First-principles data

electron-impact fragmentation of P(NH2)3 gas into the positive ion P(NH2)2⁺ and the negative ion NH2⁻ by r²SCAN-D4//ωB97X-D3(BJ) (remark: not checked against measurements) → thermochemical onset at 0 K 8.84 eV
gas-phase dissociative ionization e⁻ + SiH2(OEt) → SiH2⁺ + OEt + 2 e⁻ by CCSD(T)//ωB97X-D3(BJ) (remark: not checked against measurements; a structure keeps a stray imaginary mode) → thermochemical onset at 0 K 12.83 eV
gas-phase dissociative electron attachment e⁻ + ZrCl2(OtBu) → ZrCl(OtBu)⁻ + Cl by ωB97M-V//ωB97X-D3(BJ) (remark: not checked against measurements) → thermochemical onset at 0 K 4.29 eV
formation of rearranged NSi2H6⁺ from Si(NSi2H6) by electron impact in the gas phase (other products: Si + 2e⁻) by CCSD(T)//ωB97X-D3(BJ) (remark: not checked against measurements) → thermochemical onset at 0 K 10.29 eV